interstitial O in non-crystalline Ga-Zn oxide of metal ratio Ga:Zn = 1:2, incorporated as peroxide when the defect charge is 0, one O forming bonds of 1.92 and 2.08 Å to Zn, the other of 1.88 Å to Ga and 2.03 Å to Zn; DD-PBE0 (remark: a learned potential made the glass; not checked against measurements, and a related check on crystals missed; a single hole may be bound too weakly; one site in one model); (1-/0) CTL below the CBM: 1.65 eV; (1-/0) CTL above the VBM: 2.12 eV
gas-phase reaction Mo(NtBu)2(NEtMe)2 → Mo(NtBu)2(NEtMe) + NEtMe; PBE0-D3(BJ); reactant Mo-N distance to the leaving group: 1.960 Å; Wiberg-Mayer bond order to the leaving group (total): 0.86; relaxed force constant of the bond that breaks: 330 N/m; Σq_Bader over the atoms of the leaving ligand, reactant state: -0.46 e; electronic bond dissociation energy without fragment relaxation: 338 kJ mol⁻¹
perovskite phase of GdScO₃, (001) epilayer, biaxial strain -3%, SG P21/m, pseudocubic a ≤ b, single domain, T = 0 K, const. strain; LDA (remark: not checked against measurements); out-of-plane differential permittivity averaged over fields from −1 to +1 MV/cm: 30.3; out-of-plane ΔP at 1 MV/cm: 2.59 μC cm⁻²; energy stored per unit volume at a through-thickness field of 1 MV/cm: 1.30 J/cm³
bare Ru(0001), tetrakis(tert-butoxo)hafnium adsorbed on a full inhibitor layer of butanal (bound by butanal → C4H7O* + ½ H2; 3.8 per nm²), less one molecule per cell,, 1.57 nm² cell, gas at 10 Pa; transition-state theory on optB88-vdW//r2SCAN+rVV10 (remark: not checked against measurements; the inhibitors move aside, over an unknown barrier; with estimated vibrations); log10 of the equilibrium fractional coverage of the molecular (non-dissociated) precursor state at 250 °C, ignoring its reactions: -2.8
aqueous-phase attack of the HF₂⁻ ion that cleaves the Si–N bond of Si(NHSiH₃)₃-NH₂ (a cluster representing silicon nitride), associative attack at 1 molar etchant, with 3 more water molecules included explicitly; ωB97M-V/C-PCM//B3LYP-D4 (remark: this method missed its lab check); Gibbs free energy of association of the separated reactants into the reactant complex at 25 °C: 31.1 kJ mol⁻¹; Gibbs energy of activation Δ‡G for TS1 measured from the isolated reactants (formation of the Si-F bond, 25 °C): 50.7 kJ mol⁻¹; ΔG(INT) vs. separated reactants (adduct, 25 °C): -17.6 kJ mol⁻¹; ΔG‡(TS2) with respect to the separated reactants for Si–N bond scission at 25 °C: 9.5 kJ mol⁻¹; G_rel of the product complex (25 °C, reference: infinitely separated reactants): -46.9 kJ mol⁻¹
rutile TiO2 with 1 Al for Ti and 1 Cl for O in 16 formula units, lowest arrangement found, stress-free, space group Cm, the ideal rutile cell's axes a ≤ b; r2SCAN+rVV10 (remark: not checked against measurements; the rutile cell can't hold a distortion that may lower it; undoped rutile TiO2 comes out much too soft; includes local shifts around the defects); mean Ti polar displacement along the a axis: 0.003 Å; mean Ti polar displacement along the b axis: 0.003 Å; average polar displacement of Ti along c: 0.010 Å
diamond cubic Si [Fd3̄m], substitutional Bi atom neighboring interstitial Si, q = -1; r²SCAN (remark: such values missed their lab check; one k-point can split like atoms by about 0.3 eV; the frozen core may make Si's shifts 10 to 20% too large); initial-state E_B(defective) − E_B(pristine) for Si 2p, averaged over 2 atoms 4.1 Å from the defect center: -0.15 eV; initial-state E_B(defective) − E_B(pristine) for Si 2p, averaged over 2 atoms 4.2 Å from the defect center: -0.31 eV; initial-state E_B(defective) − E_B(pristine) for Si 2p, averaged over 2 atoms 4.3 Å from the defect center: -0.20 eV; initial-state Si 2p BE shift vs. pristine bulk (one atom, 4.5 Å from defect center): -0.18 eV; initial-state E_B(defective) − E_B(pristine) for Si 2p, averaged over 2 atoms 4.9 Å from the defect center: -0.44 eV; initial-state E_B(defective) − E_B(pristine) for Si 2p, averaged over 2 atoms 6.4 Å from the defect center: -0.40 eV
wurtzite ZnO [P6₃mc], Cu incorporated on the Zn sublattice neighboring a Zn monovacancy, charge +1, spin 2, about C1 symmetry, nucleus: Cu with 4 O at 1.82 to 1.94 Å, part of the defect and with the most spin; r2SCAN on HSE06 geometries (remark: transition-metal guests' couplings missed their lab check; the ground state is unsure; sensitive to the k-mesh; the orbital term is left out, and may be large); b(⁶³Cu) in A∥ = a + 2b: -12.7 MHz
bare Cu(111) surface, ordered monolayer of the amine C6H7N (R-NH2 → RNH2*, R = phenyl), packing density 3.64 molecules/nm², 1 per supercell; BEEF-vdW on rev-vdW-DF2 geometries (remark: this kind of calculation missed its lab check; such changes were mostly too negative); ΔΦ: -1.67 eV
a-SiO₂ with a surface OH coverage of 4.1 per nm², reaction Mo(CO)6 → Mo(CO)5* + CO at a full inhibitor layer of 2,2,6,6-tetramethyl-3,5-heptanedione (enol) (bound by Hthd + OH* → C11H19O2* + H2O; 1.4 per nm²), 1.45 nm² slab cell, gas phase at 10 Pa; transition-state theory on HSE06-D3(BJ)//r2SCAN+rVV10 (remark: not checked against measurements; an unconfirmed saddle; one patch of a glass that a learned potential made; the reference layer relaxed to a lower form; the slab has a lower form; with estimated vibrations); Arrhenius activation energy E_a with the adsorbed state as initial state, T = 250 °C: 1.84 eV; log10[k(250 °C)/s⁻¹] for the adsorbed precursor state reacting: -5.6; log10 of the backward rate constant (s⁻¹) at 250 °C: 6.9; log10 of the reaction probability per surface collision at 250 °C: -17.4
freestanding HfO₂ membrane with (101) faces and 8 cation layers, derived from the polar oIII polymorph (Pca2_1), spontaneous polarization along c, positive termination takes up 1 NH₂⁻ and negative termination 1 H⁺, both per 36 Å²; r2SCAN+rVV10 (remark: not checked against measurements; sensitive to the arrangement of H; the k-mesh can miss a band edge); electron affinity χ of the positively poled surface, referenced to the bulk conduction band minimum: 1.59 eV; EA (bulk band edge, negative polar face): 1.23 eV
MoSi₂ [I4/mmm], vacancy-mediated Ni diffusion, Si-site substitutional–vacancy pair, vacancy also on the Si site; r²SCAN (remark: not checked against measurements; activation energies built on it missed their lab check); migration barrier within the (001) plane: 0.40 eV; E_m (3D), upper bound: 2.20 eV; highest saddle-point energy for solute jumps, relative to the most stable solute–vacancy pair: 0.18 eV